| formula | space group | system | theory | longest Fe bond length in the first coordination shell [Å] | mean strain normal to the load axis [%] |
|---|---|---|---|---|---|
| AgFeF₄ | Cmmm | -1% [100] uniaxial strain | DFT-PBEsol | 2.017 | 0.347 |